Simulation summary

[r2SCAN] ordered TiMo₀.₅W₀.₅Se₄ (space group P6̄m2, hexagonal), superlattice period 2 + 2: DOS near EF (about ±0.4 eV) = 0.282 states/eV per atom
[PBEsol] Cu (copper): DOS near EF (about ±0.4 eV) = 0.298 states/eV per atom
[PBEsol] ordered Hf₀.₅Ti₀.₅TaN₂ (space group Pmm2, orthorhombic), superlattice period 2 + 2: DOS near EF (about ±0.4 eV) = 0.388 states/eV per atom
[LAK] AlInNAs (space group Pmm2, orthorhombic): DOS near EF (about ±0.4 eV) = 0.239 states/eV per atom
[PBE] AgPd (space group P3m1), 2 + 2 superlattice (remark: doubtful): DOS near EF (about ±0.4 eV) = 0.730 states/eV per atom
[WC] NiPdFe₂ (space group P4/mmm, tetragonal): DOS near EF (about ±0.4 eV) = 0.753 states/eV per atom, spin polarisation near the Fermi level = -39.97 %, largest on-site spin moment = 2.773 Bohr magnetons
[r2SCAN] In2Al2P2BiSb (space group Pm), 3 + 3 superlattice: DOS near EF (about ±0.4 eV) = 0.122 states/eV per atom
[PBE] MoNiCuIr (space group Pmmm): DOS near EF (about ±0.4 eV) = 1.099 states/eV per atom, highest Γ-point phonon frequency of the simulation cell = 243.9 cm^-1
[PBEsol] VTiNb₂Si₄ (space group Pmm2, orthorhombic): DOS near EF (about ±0.4 eV) = 0.558 states/eV per atom
[LDA] Sb3AlAs4 (space group Pmm2): DOS near EF (about ±0.4 eV) = 0.270 states/eV per atom
[PBEsol] ordered Hf₀.₅Ti₀.₅VCN (space group P4/mmm, tetragonal), superlattice period 1 + 1: DOS near EF (about ±0.4 eV) = 0.559 states/eV per atom
[PW91] Ti4GaSn (space group P-6m2), 1 + 1 superlattice: DOS near EF (about ±0.4 eV) = 0.927 states/eV per atom